Computed values

crystal & symmetry & method & enthalpy of formation [eV/atom] \\
\hline
NaPaBrCl$_{4}$ & #12 & r2SCAN+rVV10 & -2.08 \\